{"compound": "Cs5AuSe2", "space_group": "P4/nmm", "method": "DFT (r2SCAN)", "mean atomic volume [Å3/atom]": 47.5}
{"compound": "KAgZnO2", "space_group": "Cmcm", "method": "hybrid DFT (HSE06)", "mean atomic volume [Å3/atom]": 16.2}